DFT results

[r2SCAN meta-GGA] Ta₂Nb₄W (space group P-1, No. 2): second-order elastic constant C44 = 44.6 GPa, second-order elastic constant C55 = 59.2 GPa, second-order elastic constant C66 = 55.3 GPa, second-order elastic constant C14 = -3.2 GPa, second-order elastic constant C15 = -1.2 GPa, second-order elastic constant C16 = -0.5 GPa
[r2SCAN+rVV10] C₂H₂O₄ (oxalic acid) (space group Pbca, No. 61): second-order elastic constant C44 = 11.6 GPa, second-order elastic constant C55 = 19.5 GPa, second-order elastic constant C66 = 44.7 GPa
[r2SCAN+rVV10] C₃H₁₀BF₄N (space group P2₁/m, No. 11): second-order elastic constant C46 = -0.8 GPa
[r2SCAN meta-GGA] Na3MoO4Cl (space group P4/nmm): second-order elastic constant C11 = 78.1 GPa, second-order elastic constant C12 = 20.7 GPa, second-order elastic constant C13 = 22.2 GPa, second-order elastic constant C33 = 69.7 GPa, second-order elastic constant C44 = 21.0 GPa, second-order elastic constant C66 = 23.8 GPa
[r2SCAN meta-GGA] Ba₂Nb₅O₉ (space group P4/mmm, No. 123): second-order elastic constant C11 = 417 GPa, second-order elastic constant C12 = 96.6 GPa, second-order elastic constant C13 = 103 GPa, second-order elastic constant C33 = 317 GPa, second-order elastic constant C44 = 97.5 GPa, second-order elastic constant C66 = 110 GPa
[r2SCAN meta-GGA] Mg₈GaAl₂ (space group Immm, No. 71): second-order elastic constant C11 = 90.5 GPa, second-order elastic constant C12 = 34.2 GPa, second-order elastic constant C13 = 13.8 GPa, second-order elastic constant C22 = 66.3 GPa, second-order elastic constant C23 = 47.7 GPa, second-order elastic constant C33 = 77.7 GPa
[r2SCAN+rVV10] Ag2ScGaSe4 (space group I-4): second-order elastic constant C11 = 65.8 GPa, second-order elastic constant C12 = 52.7 GPa, second-order elastic constant C13 = 53.0 GPa, second-order elastic constant C33 = 69.2 GPa, second-order elastic constant C44 = 12.4 GPa, second-order elastic constant C66 = 16.9 GPa
[r2SCAN meta-GGA] LaAgO₂ (space group R-3m, No. 166): second-order elastic constant C11 = 151 GPa, second-order elastic constant C12 = 63.5 GPa, second-order elastic constant C13 = 69.7 GPa, second-order elastic constant C33 = 191 GPa, second-order elastic constant C44 = 7.6 GPa, second-order elastic constant C14 = -1.8 GPa
[r2SCAN+rVV10] C₂₀H₁₄CuN₁₀O₁₄S₄ (space group P-1, No. 2): second-order elastic constant C24 = 2.5 GPa, second-order elastic constant C25 = -3.0 GPa, second-order elastic constant C26 = -2.7 GPa, second-order elastic constant C34 = -2.1 GPa, second-order elastic constant C35 = -6.5 GPa, second-order elastic constant C36 = 2.3 GPa
[r2SCAN meta-GGA] Ag₂SeO₃ (silver selenite) (space group P2₁/c, No. 14): second-order elastic constant C46 = 1.6 GPa
[r2SCAN meta-GGA] CsSO₃F (cesium fluorosulfate) (space group P2₁/c, No. 14): second-order elastic constant C46 = -0.3 GPa
[r2SCAN meta-GGA] LiIr₃ (space group Imm2, No. 44): second-order elastic constant C44 = 93.1 GPa, second-order elastic constant C55 = 138 GPa, second-order elastic constant C66 = 88.6 GPa
[r2SCAN+U] NiMnSbO₆ (space group P-31c, No. 163): second-order elastic constant C11 = 321 GPa, second-order elastic constant C12 = 137 GPa, second-order elastic constant C13 = 95.7 GPa, second-order elastic constant C33 = 197 GPa, second-order elastic constant C44 = 54.5 GPa, second-order elastic constant C15 = -22.3 GPa
[r2SCAN meta-GGA] BaCu₂(AsO₄)₂ (space group P-1, No. 2): second-order elastic constant C44 = 29.3 GPa, second-order elastic constant C55 = 33.7 GPa, second-order elastic constant C66 = 25.7 GPa, second-order elastic constant C14 = -10.6 GPa, second-order elastic constant C15 = -0.4 GPa, second-order elastic constant C16 = 12.1 GPa
[r2SCAN+rVV10] Ba₄GeBr₃ (space group P2/c, No. 13): second-order elastic constant C44 = 22.4 GPa, second-order elastic constant C55 = 23.3 GPa, second-order elastic constant C66 = 13.9 GPa, second-order elastic constant C15 = -11.1 GPa, second-order elastic constant C25 = 9.8 GPa, second-order elastic constant C35 = -0.1 GPa
[r2SCAN meta-GGA] Ca2In7Sn2 (space group C2/m): second-order elastic constant C44 = 10.1 GPa, second-order elastic constant C55 = 18.6 GPa, second-order elastic constant C66 = 10.3 GPa, second-order elastic constant C15 = -1.7 GPa, second-order elastic constant C25 = 0.9 GPa, second-order elastic constant C35 = 2.4 GPa
[r2SCAN meta-GGA] Rh₄SiAs₃ (space group Pm, No. 6): second-order elastic constant C44 = 89.7 GPa, second-order elastic constant C55 = 93.6 GPa, second-order elastic constant C66 = 82.7 GPa, second-order elastic constant C15 = 4.6 GPa, second-order elastic constant C25 = 1.2 GPa, second-order elastic constant C35 = -8.3 GPa
[r2SCAN meta-GGA] Ba₃Ag₂In₉ (space group Immm, No. 71): second-order elastic constant C11 = 82.4 GPa, second-order elastic constant C12 = 32.9 GPa, second-order elastic constant C13 = 20.1 GPa, second-order elastic constant C22 = 60.9 GPa, second-order elastic constant C23 = 25.9 GPa, second-order elastic constant C33 = 74.3 GPa
[r2SCAN+rVV10] C11H14BrNO3S (space group P-1): second-order elastic constant C44 = 4.3 GPa, second-order elastic constant C55 = 4.7 GPa, second-order elastic constant C66 = 7.9 GPa, second-order elastic constant C14 = 2.0 GPa, second-order elastic constant C15 = 0.3 GPa, second-order elastic constant C16 = -0.4 GPa
[r2SCAN meta-GGA] Sr₂LaNbO₆ (space group C2/m, No. 12): second-order elastic constant C44 = 68.7 GPa, second-order elastic constant C55 = 63.1 GPa, second-order elastic constant C66 = 18.4 GPa, second-order elastic constant C15 = 5.2 GPa, second-order elastic constant C25 = -10.2 GPa, second-order elastic constant C35 = -22.1 GPa
[r2SCAN meta-GGA] Ruddlesden-Popper Ba2PbO4 (space group I4/mmm): second-order elastic constant C11 = 170 GPa, second-order elastic constant C12 = 42.2 GPa, second-order elastic constant C13 = 67.5 GPa, second-order elastic constant C33 = 189 GPa, second-order elastic constant C44 = 40.3 GPa, second-order elastic constant C66 = 44.2 GPa
[r2SCAN meta-GGA] Sr₂Zn₂Sb₂O (space group P6₃/mmc, No. 194): second-order elastic constant C11 = 107 GPa, second-order elastic constant C12 = 44.3 GPa, second-order elastic constant C13 = 28.2 GPa, second-order elastic constant C33 = 84.6 GPa, second-order elastic constant C44 = 38.1 GPa
[r2SCAN+rVV10] Y₆SiTe₃Se₂ (space group C2/m, No. 12): second-order elastic constant C44 = 59.0 GPa, second-order elastic constant C55 = 59.0 GPa, second-order elastic constant C66 = 44.5 GPa, second-order elastic constant C15 = -22.3 GPa, second-order elastic constant C25 = 22.2 GPa, second-order elastic constant C35 = 0.4 GPa
[r2SCAN meta-GGA] Ca₂GaAl₇ (space group P4mm, No. 99): second-order elastic constant C11 = 88.4 GPa, second-order elastic constant C12 = 46.4 GPa, second-order elastic constant C13 = 37.7 GPa, second-order elastic constant C33 = 143 GPa, second-order elastic constant C44 = 28.8 GPa, second-order elastic constant C66 = 29.7 GPa
[r2SCAN+rVV10] PdSe₂ (palladium diselenide) (space group P2₁/c, No. 14): second-order elastic constant C11 = 34.4 GPa, second-order elastic constant C12 = 21.6 GPa, second-order elastic constant C13 = 35.4 GPa, second-order elastic constant C22 = 134 GPa, second-order elastic constant C23 = 24.2 GPa, second-order elastic constant C33 = 149 GPa
[r2SCAN meta-GGA] NaScP2O7 (space group P21/c): second-order elastic constant C44 = 38.7 GPa, second-order elastic constant C55 = 22.9 GPa, second-order elastic constant C66 = 41.3 GPa, second-order elastic constant C15 = 3.3 GPa, second-order elastic constant C25 = -5.6 GPa, second-order elastic constant C35 = 7.9 GPa
[r2SCAN meta-GGA] Ca₂Ir₂Si₂B (space group C2/m, No. 12): second-order elastic constant C44 = 46.1 GPa, second-order elastic constant C55 = 66.6 GPa, second-order elastic constant C66 = 74.9 GPa, second-order elastic constant C15 = -20.5 GPa, second-order elastic constant C25 = 8.3 GPa, second-order elastic constant C35 = 27.8 GPa
[r2SCAN meta-GGA] Cs₂TeO₄ (cesium tellurate) (space group Pnma, No. 62): second-order elastic constant C11 = 42.6 GPa, second-order elastic constant C12 = 11.7 GPa, second-order elastic constant C13 = 14.1 GPa, second-order elastic constant C22 = 28.9 GPa, second-order elastic constant C23 = 15.5 GPa, second-order elastic constant C33 = 35.2 GPa
[r2SCAN meta-GGA] Sc₄C₂AsS (space group P-6m2, No. 187): second-order elastic constant C11 = 229 GPa, second-order elastic constant C12 = 81.9 GPa, second-order elastic constant C13 = 63.9 GPa, second-order elastic constant C33 = 260 GPa, second-order elastic constant C44 = 89.5 GPa
[r2SCAN+rVV10] CoS₆F₂ (space group P-1, No. 2): second-order elastic constant C24 = -8.2 GPa, second-order elastic constant C25 = -4.3 GPa, second-order elastic constant C26 = 2.8 GPa, second-order elastic constant C34 = -13.6 GPa, second-order elastic constant C35 = 1.2 GPa, second-order elastic constant C36 = 0.0 GPa
[r2SCAN+rVV10] BaV₂O₂F₈ (space group P-1, No. 2): second-order elastic constant C11 = 62.5 GPa, second-order elastic constant C12 = 30.8 GPa, second-order elastic constant C13 = 16.2 GPa, second-order elastic constant C22 = 74.4 GPa, second-order elastic constant C23 = 27.3 GPa, second-order elastic constant C33 = 62.4 GPa
[r2SCAN meta-GGA] BaSr₃Ca₈ (space group Cm, No. 8): second-order elastic constant C11 = 21.2 GPa, second-order elastic constant C12 = 12.1 GPa, second-order elastic constant C13 = 11.8 GPa, second-order elastic constant C22 = 29.0 GPa, second-order elastic constant C23 = 2.0 GPa, second-order elastic constant C33 = 31.0 GPa